Calculated properties

1. bare monoclinic ZrO2(-111), surface Zr atom (bonded to 6 O, and to Cl of the adsorbate; 1.4 Å below the adsorbate-free surface's top heavy atom) beside intact adsorbed SiMe3Cl, coverage 0.75 per nm²: PBEsol ΔSCF on r2SCAN+rVV10 geometries (remark: its lab check passed, but had no case like this; at best metastable, as a reacted form is lower; less sure for a transition metal in a compound) XPS chemical shift of Zr 3d5/2 from the substrate component 0.09 eV